{"formula": "amorphous InGaZnO₄ cooled from the melt at 270 K/ps", "case": "O atom (of a hydroxyl; neighbours Ga at 1.92 Å (which has 4 O), Zn at 2.17 Å (4 O), In at 2.19 Å (6 O); H at 0.989 Å; 0.99 Å from the defect) at interstitial H (charge +1; as a hydroxyl; nearest metals Ga at 2.4 Å, Zn at 2.6 Å, Ga at 2.6 Å, In at 2.7 Å and In at 2.7 Å)", "xc": "r2SCAN", "remark": "such values missed their lab check; a learned potential made the glass", "C_Q (e²qQ/h) of ¹⁷O [MHz]": -4.36, "electric-field-gradient (EFG) asymmetry η": 0.59}